Task: estimate the HISS result for Ge on Si's site near the interface of SiO2 on Si0.75Ge0.25(001) strained to Si (at a depth of 5.8 Å in amorphous SiO2 from interface 1, 4-fold coordinated by O) (remark: one site in one model; shallow levels aren't counted).
Answer: thermodynamically stable charge state for all Fermi levels in the Si0.75Ge0.25 gap 0.00 e

Q: What does HSE06 hybrid DFT give for As on Si's site near the interface of pseudomorphic Si0.75Ge0.25 on Si(001) (2.1 Å deep in Si0.75Ge0.25, measured from interface 1, 4-fold coordinated by Si) (remark: one site in one model; shallow levels aren't counted)?
A: The thermodynamically stable charge state for all Fermi levels in the Si0.75Ge0.25 gap is 1 e.